DFT results

Crystal & Space group & Case & Functional & Remark & Substitution energy [eV] \\
\hline
monoclinic LiTiP$_{2}$O$_{7}$ & P2$_{1}$ & Ge$_\text{P}$ (site 2 of 2), 1 out of 8 & vdW-DF-C09 & doubtful: it includes the strain energy of another functional's geometry & 0.64 \\
orthorhombic ordered In$_{0.5}$Ga$_{0.5}$Sb & Pmc2$_{1}$ & Al$_\text{In}$, 1 out of 8 & r2SCAN+SOC & doubtful: it includes the strain energy of another functional's geometry & -0.02 \\
trigonal MgYCuP$_{2}$ & P3m1 & In$_\text{Mg}$, 1 out of 9 & PBEsol & doubtful & 1.61 \\
hexagonal CaMg$_{3}$ & P6$_{3}$/mmc & Sr$_\text{Ca}$, 1 out of 12 & SOGGA & - & 0.20 \\